{"formula": "the gas-phase dissociative ionization e⁻ + WCl5(NCMe) → WCl4(NCMe) + Cl⁺ + 2 e⁻", "case": "NCMe: acetonitrile", "xc": "PBE0-D3(BJ)//ωB97X-D3(BJ)", "remark": "not checked against measurements", "thermochemical threshold energy at 0 K [eV]": 15.57}
{"formula": "near-interfacial V_O defect containing 2 added H atoms, a-Al2O3 on a-InGaZn4O7", "case": "a-Al2O3 side of interface 1, d = 0.2 Å", "xc": "HISS", "remark": "one site in one model; a nearby site is lower; a lower state of another sort isn't counted; not checked against measurements", "binding energy (positive if bound) relative to 2 free H atoms (charge +1 before and after) [eV]": 3.22}
{"formula": "InGaZnO4", "sg": "P2/m", "case": "zinc antisite on the gallium site, -1 charge state, Ga and Zn arranged in ordered rows", "xc": "r2SCAN", "Bader charge of Zn (one atom 0.0 Å from the defect's centre) [e]": 1.33, "Bader charge of O (mean over 4 atoms 2.0 Å from the defect's centre) [e]": -1.29, "Bader charge of O (one atom 2.3 Å from the defect's centre) [e]": -1.31, "Bader charge of Ga (one atom 3.1 Å from the defect's centre) [e]": 1.93, "Bader charge of Zn (mean over 2 atoms 3.2 Å from the defect's centre) [e]": 1.34, "Bader charge of Ga (mean over 2 atoms 3.3 Å from the defect's centre) [e]": 1.92}
{"formula": "reaction Ti(N(CH3)2)2Cl2* → Ti(N(CH3)2)Cl2* + N(CH3)2* on Si-terminated C54-TiSi2(111) precovered with 17.6 Si per nm²", "case": "periodic surface cell of 1.36 square nanometres", "xc": "RPBE//rev-vdW-DF2", "remark": "the layer has a lower arrangement that the search missed; the saddle has no imaginary mode on a rigid slab; counts from the reactant's rearranged layer; the search may have missed a lower arrangement of the layer; DFT didn't follow the whole path", "energy of the transition state relative to the gas-phase reactant [eV]": 0.81}
{"formula": "clean copper (111) surface", "case": "reaction MoCl4* → MoCl3* + Cl* (further dissociation; following MoCl5 → MoCl4* + Cl*; the grafted Mo is bonded to three Cu of the surface), 0.88 nm² simulation cell", "xc": "r2SCAN+rVV10", "remark": "the saddle may be that of another motion", "Mo-Cl distance at the transition state (a bond that the reaction breaks) [Å]": 4.01, "lower bound on the transition state's imaginary frequency [cm-1]": 22}
{"formula": "alpha-Al2O3", "case": "rhodium substituting for aluminum, total magnetization (μB): 1 for q = -1, 2 for q = -2", "xc": "DD-r2SCAN", "mass-weighted displacement ΔQ between the charge states (-1/-2) [amu^½ Å]": 2.00, "largest displacement of an atom between the charge states (-1/-2) [Å]": 0.16}
{"formula": "L12 NbZn3", "xc": "r2SCAN", "remark": "not checked against measurements", "product ρλ of resistivity and mean free path (constant mean free path) [×10⁻¹⁶ Ω m²]": 15.0}
{"formula": "AlN", "case": "tantalum substituting for aluminum, charge state +2, free-carrier scattering neglected, defect concentration 1 × 10²⁰ cm⁻³, directionally averaged", "xc": "HSE06 (partly with r2SCAN force constants) + T-matrix and Boltzmann transport", "remark": "the same calculation in r2SCAN missed its lab check on dopants that give free carriers; the defect's scattering is probably a little low", "lattice thermal conductivity at 200 K [W/(m K)]": 129, "lattice thermal conductivity at 400 K [W/(m K)]": 85.8, "lattice thermal conductivity at 600 K [W/(m K)]": 64.9}
{"formula": "an isolated pair of neutral Be and Ag atoms", "case": "lowest electronic state found, classical scattering by the repulsive part of the potential, Be striking Ag at rest, by laboratory energy", "xc": "scalar-relativistic r2SCAN", "remark": "not checked against measurements", "nuclear stopping cross section (at 108 eV) [eV Å²]": 35.0, "nuclear stopping cross section (at 325 eV) [eV Å²]": 58.4, "nuclear stopping cross section (at 1084 eV) [eV Å²]": 85.5, "nuclear stopping cross section (at 3251 eV) [eV Å²]": 108}
{"formula": "amorphous InGa3Zn2O8 with an amorphous HfO2 overlayer", "case": "model's 2 O atoms bonded to two Hf, one Ga and one In in the amorphous HfO2 in a stack", "xc": "PBEsol on HSE06 geometries", "remark": "atoms' shifts narrowly missed their lab check; one small model of the interface; includes this model's interface dipole", "mean initial-state O 1s binding-energy shift (relative to the mean line inside the amorphous InGa3Zn2O8) [eV]": -0.57, "lowest initial-state O 1s binding-energy shift (relative to the mean line inside the amorphous InGa3Zn2O8) [eV]": -0.90, "highest initial-state O 1s binding-energy shift (relative to the mean line inside the amorphous InGa3Zn2O8) [eV]": -0.25}
{"formula": "Al_Ta in a-Ta50Si20N30", "case": "site average", "xc": "PBEsol on r2SCAN geometries", "remark": "not checked against measurements; a learned potential made the glass; some hops end in hardly any well; sites were chosen for an easy hop of the host's atom", "barrier to hop into a neighbouring Ta vacancy [eV]": 0.53, "activation energy of the vacancy hop relative to Ta's own (barrier difference less binding) [eV]": -1.56}
{"formula": "p(2×2)-O/Ir(111) (0.25 ML, fcc hollow)", "case": "surface Ir atom (bonded to H and 9 Ir; 1.2 Å below the adsorbate-free surface's top heavy atom; one of 2 alike) beside intact adsorbed Ta(NMe2)5, adsorption density 0.98 nm⁻²", "xc": "r2SCAN+rVV10", "remark": "at best metastable, as a reacted form is lower", "bond length Ir-H [Å]": 1.88, "shortest bond length Ir-Ir [Å]": 2.70, "longest bond length Ir-Ir [Å]": 2.72}